Calculated properties

formula, symmetry, functional, closest Se–O contact distance [Å], closest Ag–O contact distance [Å], closest Rb–O contact distance [Å]
RbAg(SeO4)2, C2/m, DFT (r2SCAN), 1.61, 2.01, 2.90